Calculated properties

r2SCAN meta-GGA gives an O atom (bonded to 2 Ga and 1 Zn; 3.21 Å from the defect) at an O vacancy holding one H (charge +1; as H on metal; the missing O was bonded to 1 Ga and 2 Zn; nearest metals Ga at 1.5 Å, Zn at 2.0 Å, Zn at 2.6 Å, Ga at 2.9 Å and Ga at 2.9 Å) in amorphous InGaZnO4 (cooled at 3 K/ps) (remark: such values missed their lab check; a learned potential made the glass; includes a lasting rearrangement of the glass; the sign means little, as η is near 1) a nuclear quadrupole coupling constant C_Q of ¹⁷O of 4.79 MHz and a quadrupolar asymmetry of 0.97.